At the r2SCAN level, Be<sub>4</sub>SeO<sub>3</sub> in #215 shows an ε<sub>∞</sub> (isotropic average) of 3.871, a polarization-averaged long-wavelength refractive index of 1.968 and an extraordinary minus ordinary refractive index of 0.000.

At the r2SCAN level, SrBaSb<sub>2</sub>O<sub>4</sub>Cl<sub>2</sub> in #38 shows an ε<sub>∞</sub> (isotropic average) of 3.783 and a polarization-averaged long-wavelength refractive index of 1.945.

At the PBEsol level, CaBa<sub>2</sub>Na<sub>3</sub>P<sub>2</sub>As in #38 (on the lattice of Na3Ba2CaP2Sb) (remark: doubtful) shows an ε<sub>∞</sub> (isotropic average) of 8.988 and a polarization-averaged long-wavelength refractive index of 2.998.

At the r2SCAN+D4 level, TlCsSe in #12 shows an ε<sub>∞</sub> (isotropic average) of 5.000 and a polarization-averaged long-wavelength refractive index of 2.236.

According to PBEsol, FrLiHgS2 in I-4m2 (+0.75% shear strain between [110] and [001]) (remark: doubtful) has an ε<sub>∞</sub> (isotropic average) of 5.967 and a polarization-averaged long-wavelength refractive index of 2.443.

According to r2SCAN+D3(BJ)-ATM, Nb<sub>2</sub>Mg<sub>3</sub>O<sub>8</sub> in #12 has an ε<sub>∞</sub> (isotropic average) of 3.457 and a polarization-averaged long-wavelength refractive index of 1.859.

At the PBEsol level, PtCa<sub>2</sub>Se in #123 (remark: doubtful) shows an ε<sub>∞</sub> (isotropic average) of 10.06, an isotropic average of the lattice thermal conductivity tensor at 300 K of 3.393 W/mK, a basal-plane (⊥ c) lattice thermal conductivity at T = 300 K of 3.453 W/mK, a lattice thermal conductivity in the c direction at 300 K of 3.274 W/mK, a direction-averaged lattice contribution to the thermal conductivity at 300 K with every element isotopically pure of 3.457 W/mK and a polarization-averaged long-wavelength refractive index of 3.172.

According to r2SCAN, Fr2Li3I2Br3 in C2/m has an ε<sub>∞</sub> (isotropic average) of 2.937 and a polarization-averaged long-wavelength refractive index of 1.714.